First-principles data

Calculations on Y2Fe4Si3Ge in Amm2 (+1.2% biaxial strain in the (001) plane) with WC yield a calculated band gap of 0.00 eV.